Calculated properties

Compound	Case	Functional	a-axis length [Å]	Lattice constant b [Å]	Cell parameter along the c axis [Å]	⟨d⟩ from the doped site to its 4 NNs [Å]	Atomic volume change ΔΩ/Ω_0 [%]
thortveitite (scandium disilicate)	Cr atom occupying a Si lattice site, substitution level 1/8	DFT-HSE06	6.458	8.554	4.730	1.761	0.923